First-principles data

r²SCAN+rVV10 gives C15H13Cl2N3O5Pt (space group P-1) a shortest H–O bond length of 0.97 Å, a shortest H–C bond length of 1.08 Å, a shortest N–C bond length of 1.34 Å, a shortest O–Cl bond length of 1.44 Å, a shortest N–Pt bond length of 1.93 Å and a shortest Pt–Cl bond length of 2.31 Å.
r²SCAN gives Hf$_3$ZrN (space group #71) a density of states at the Fermi energy of 0.89 per eV per atom.
r²SCAN+rVV10 gives tetragonal C4H12AuN (space group P4/nmm, #129) an average electron effective mass of 1.20 m_0.
r²SCAN predicts that LaBO3 (space group Pnma) has a B/G of 2.18, a speed of longitudinal sound waves of 5.86 km s⁻¹, a shear wave velocity of 3.12 km s⁻¹, a mean sound velocity v$_m$ of 3.49 km s⁻¹, a characteristic Debye temperature Θ of 449 K and a minimum lattice thermal conductivity of 1.3 W/mK.
r²SCAN predicts that La2Rh4AuAs3 (space group P-4m2) has an interband ε$_2$ at 0.5 eV of 48, an interband ε$_2$ at 0.75 eV of 38, an interband ε$_2$ at 1 eV of 36, an interband ε$_2$ at 1.25 eV of 26, an interband ε$_2$ at 1.5 eV of 19 and an interband ε$_2$ at 2 eV of 17.
r²SCAN+rVV10 gives Ba2SrInO (space group P4/mmm) a mean atoms-in-molecules (AIM) basin volume for Ba of 29.8 Å3, a mean atoms-in-molecules (AIM) basin volume for Sr of 22.2 Å3, a mean atoms-in-molecules (AIM) basin volume for In of 57.0 Å3 and a mean atoms-in-molecules (AIM) basin volume for O of 16.9 Å3.
r²SCAN gives Sc$_3$Rh$_2$Pt (space group #123) a N(E$_F$) with SOC of 0.49 per eV per atom and a spin-orbit-corrected cohesive energy E$_{coh}$ of 5.75 eV/atom.
r²SCAN+SOC predicts that ScMgCo$_4$ (space group #216) has an orbital magnetic moment of scandium with spins along the a axis of -0.012 μB and an orbital magnetic moment of cobalt with spins along the a axis of 0.081 μB.